With r2SCAN, against HSE06's band edges, we obtain for Cd at an interstitial site in Ca2GeO4 (space group Pnma) a donor ionization energy of 1.72 eV and a trap depth of the deepest defect level, relative to the nearest band edge of 1.78 eV.

Experiment gives NiTe (NiAs type, P63/mmc) a density of 8.37 g/cm³ (X-ray density, X-ray powder diffraction). Calculations on NiTe (space group R-3m) with optB86b-vdW yield a density ρ of 7.37 g cm⁻³, an energy relative to competing phases of 25 meV atom⁻¹ and an electronic DOS g(E_F) of 0.70 per eV per atom.